formula  symmetry  case  theory  remark  electron band mass [m₀]
C$_{22}$H$_{12}$S$_{2}$  P1  -  rVV10  -  1.83
MgCdBeSnS$_{4}$  I-4  -  LMBJ  -  0.59
yttrium copper selenide YCuSe$_{2}$  C2/m  -  LDA  doubtful  0.94
C$_{9}$Fe$_{3}$O$_{9}$Te$_{2}$  P-1  external pressure of 0.5 GPa  rVV10  doubtful  4.35